DFT results

oxygen interstitial close to the amorphous SiO<sub>2</sub>/amorphous InGaZnO<sub>4</sub> interface, 1.6 Å into the amorphous SiO2 from interface 2, bonded to 2 O at charge +2, bonded to 2 Si at charge -2
functional: hybrid DFT (HSE06)
remark: one site in one model; one charge is only metastable; not converged with the cell's size; its depth differs with its charge; this method missed its lab check; includes rebonding
vertical charge transition level above the VBM of amorphous InGaZnO<sub>4</sub> (charge +1 → 0): 3.10 eV
structural relaxation energy after vertical charging, q = +1 to q = 0: 3.54 eV
ΔQ between the relaxed geometries of charge states +1 and 0: 18.6 amu^½ Å

hydrogen interstitial close to the amorphous Al<sub>2</sub>O<sub>3</sub>/amorphous InGaZnO<sub>4</sub> interface, 5.2 Å into the amorphous Al2O3 from interface 2, bonded to 1 O at charge +1, bonded to 1 Al at charge -1
functional: hybrid DFT (HSE06)
remark: one site in one model; one charge is only metastable; this method missed its lab check; includes rebonding
vertical charge transition level above the VBM of amorphous InGaZnO<sub>4</sub> (charge 0 → +1): 0.18 eV
structural relaxation energy after vertical charging, q = 0 to q = +1: 5.38 eV
ΔQ between the relaxed geometries of charge states +1 and 0: 12.4 amu^½ Å

near-interfacial V_O in an amorphous HfO<sub>2</sub>/InGaZnO<sub>4</sub> bilayer, both layers amorphous, 1.4 Å into the amorphous InGaZnO4 from interface 1, at a site bonded to 1 Ga + 2 Zn
functional: hybrid DFT (HSE06)
remark: one site in one model; a metastable level; the glass itself may hold the carrier; includes a wider rearrangement of the stack; the carrier is trapped on other atoms nearby; not converged with the cell's size; this method missed its lab check; includes rebonding
vertical charge transition level above the VBM of amorphous InGaZnO<sub>4</sub> (charge 0 → +1): 1.43 eV
structural relaxation energy after vertical charging, q = 0 to q = +1: 1.20 eV
ΔQ between the relaxed geometries of charge states +1 and 0: 9.7 amu^½ Å